According to EAM (force field), CoAgCu2 (space group P4/mmm, no. 123) has a bulk modulus of 118 GPa.

At the PBE level, In2GaAl2Sb5 (space group Imm2, no. 44) shows a bulk modulus of 42 GPa.

At the PET-OMat-S (machine-learned potential) level, Si shows a bulk modulus of 86 GPa. As measured, Si (Fd-3m) has a bulk modulus of 98.8 GPa (isothermal).

At the MACE-MPA-0 (machine-learned potential) level, Co3Pt2Al (space group P2/m) shows a bulk modulus of 207 GPa.

According to optB88-vdW, TiCl4 (space group P2/c, no. 13) has a bulk modulus of 17 GPa.

At the MACE-MPA-0+D3(BJ) (machine-learned potential) level, VAsO5 (space group P-1, no. 2) (remark: doubtful: it relaxed to a cell whose proportions differ from the given one's by over 8%) shows a bulk modulus of 16 GPa.

According to LDA, ScFeCl6 (space group R3, no. 146) has a bulk modulus of 22 GPa.

According to PBE+D3, CuAu-ordered Ga2SbAs (space group P-4m2) has a bulk modulus of 54 GPa.

According to MACE-MPA-0 (machine-learned potential), In2Al2As3Sb (space group Amm2, no. 38) has a bulk modulus of 57 GPa.

At the PBE level, Ca3GeS (space group Pm-3m, no. 221) (remark: doubtful: differences from other cells or methods may come from unequal k-meshes, smearings or other settings) shows a bulk modulus of 38 GPa.

At the PBE level, zinc-blende SiGe (space group F-43m) shows a bulk modulus of 74 GPa.

According to PBE, CaRh2O4 (space group Fd-3m, no. 227) has a bulk modulus of 158 GPa.

At the EAM (force field) level, Ta2WMo2 (space group Fmmm, no. 69) shows a bulk modulus of 244 GPa.

At the PET-OMat-S+D3(BJ) (machine-learned potential) level, W3MoSe4Te2S2 (space group Pm) shows a bulk modulus of 58 GPa.

According to SevenNet-0+D3(BJ) (machine-learned potential), In4SiGe3O14 (space group R-3m, no. 166) has a bulk modulus of 213 GPa.

According to PET-OMAD-S (machine-learned potential), Ti6BGaSi (space group P-6, no. 174) has a bulk modulus of 132 GPa.

At the MACE-MPA-0 (machine-learned potential) level, monoclinic AlNbO4 (space group C2/m) shows a bulk modulus of 162 GPa.

At the SevenNet-l3i5+D3(BJ) (machine-learned potential) level, BiAsSb2S2Te4 (space group Cm) shows a bulk modulus of 27 GPa.

At the PBEsol level, Cu2GaAlO4 (space group Pnnm, no. 58) shows a bulk modulus of 175 GPa.

According to PET-OMAD-S (machine-learned potential), SnSi7C8 (space group Cm) has a bulk modulus of 201 GPa.

At the PET-OMAD-S+D3(BJ) (machine-learned potential) level, Mg6P3BrCl2 (space group R32, no. 155) shows a bulk modulus of 55 GPa.

At the PET-OMat-S (machine-learned potential) level, HfGeSi4N8 (space group I-4, no. 82) shows a bulk modulus of 211 GPa.

At the LDA level, Ge shows a bulk modulus of 73 GPa. In experiments on Ge (Fd-3m), the bulk modulus is 75.2 GPa (single crystal, 298 K, from single-crystal stiffnesses).

At the PBEsol level, Si3Ge2Sn (space group P3m1) shows a bulk modulus of 73 GPa.

According to GFN1-xTB (tight binding), ordered Si0.5Sn0.5 (space group Fm-3m, no. 225) has a bulk modulus of 98 GPa.

According to PBEsol, WSi3C4 (space group P-43m, no. 215) has a bulk modulus of 208 GPa.

According to MACE-MPA-0 (machine-learned potential), Sc4C3N (space group Pm-3m, no. 221) has a bulk modulus of 155 GPa.

At the MACE-MPA-0 (machine-learned potential) level, CoMgZn3O5 (space group Imm2, no. 44) shows a bulk modulus of 161 GPa.

At the rigid-ion Morse (force field) level, ZnSnO3 (space group C2/m, no. 12) shows a bulk modulus of 150 GPa.

According to PET-OMAD-S+D3(BJ) (machine-learned potential), ordered BiBr0.5I2.5 (space group Cm, no. 8) has a bulk modulus of 16 GPa.

At the PBEsol level, VWGe2Si2 (space group P4/mmm) shows a bulk modulus of 189 GPa.

According to PBEsol, LaYAl6 (space group P-6m2) has a bulk modulus of 71 GPa.